DFT results

Compound; Symmetry; Functional; Average interband contribution to Im(ε) in the 800–2500 nm range
Ga2Pu; P6/mmm, #191; r2SCAN; 21
Mg2BaSi; P4/nmm, #129; r2SCAN; 14
Pt2RhTe6; C2/m; r²SCAN+rVV10; 17
Ga3MgY4; P4/mmm, #123; r2SCAN; 24
ThCr2Si2-type Ru2BaAs2; -; r2SCAN; 15
Hf6Ge2B; P-62m; r2SCAN; 23
CuHfGe; I4/mmm, #139; r2SCAN; 19
Ni3RuSi2; Pmc21; r2SCAN; 39
PtBa2S3; Immm, #71; r²SCAN+rVV10; 1.2
AuMoTiHf; P4mm, #99; r2SCAN; 31
Pd2LaP2; I4/mmm, #139; r2SCAN; 17
Ba3Pt3Zn2; Cmcm; r2SCAN; 26